| Crystal | Symmetry | Case | experimental value | Functional | Result |
|---|---|---|---|---|---|
| PmPt2B2C | I4/mmm, No. 139 | - | - | anisotropic Eliashberg theory in r2SCAN | superconducting transition temperature from anisotropic Eliashberg theory with the r2SCAN functional 2.0 K |
| Ta2OsAl3(10-11) surface | P63/mmc, No. 194 | - | - | GGA-PBEsol | surface energy 2.4 J/m^2 |
| MgHf5N6 | C2/m, No. 12 | - | - | r²SCAN | bulk modulus B 261 GPa |
| ordered Ba2GaTa0.125Nb0.875O6 | I4mm, No. 107 | - | - | r²SCAN | formation energy per atom -2.9 eV atom⁻¹ |
| Ni3CuGe6 | I4/mmm, No. 139 | - | - | r²SCAN | volume 15 Å³/atom |
| SrGeN2 | P21/c, No. 14 | - | - | Meep, on r2SCAN with the gap of HSE06 | WGP extinction ratio at 193 nm 39.1 dB; wire grid polarizer transmission (193 nm) 20 % |
| SiSe | Cmc21, No. 36 | - | - | r2SCAN+D4 | net magnetic moment μ 0.0 μ_B/atom |
| Li13I17 | Fmm2, No. 42 | - | - | r2SCAN+D4 | mass per unit volume 4.14 g/cm3 |
| ZrRhCuSn | F-43m, No. 216 | - | - | r2SCAN+rVV10 | calculated E_gap 0.0 eV |
| Hf2V2WO12 | Pbcn | (100) surface | - | r²SCAN | ionization energy 7.9 eV |
| HgS | C2/c, No. 15 | - | HgS (phase not stated): formation enthalpy = -58.2 kJ/mol (298 K) | r²SCAN | formation energy per atom -0.2 eV atom⁻¹ |
| wurtzite BAs | P63mc | - | BAs (F-43m): band gap = 1.8 eV (approximate value) | evGW0 | calculated E_gap 2.0 eV |
| Nb3BN(2-1-16) surface | R-3, No. 148 | - | - | r²SCAN | surface energy 2.5 J/m^2 |
| ordered Zr0.5Ti0.5O2 | P21, No. 4 | - | - | r²SCAN | optical dielectric constant calculated with r2SCAN 5.91 |
| ScHgPb(3 3 1) surface | F-43m, No. 216 | - | - | r²SCAN | surface energy 0.3 J/m^2 |
| CdGaF5 | C2/c, No. 15 | - | - | DD-r2SCANH with spin-orbit coupling | excess of the smallest direct bandgap over the fundamental bandgap at the DD-r2SCANH level 0.00 eV |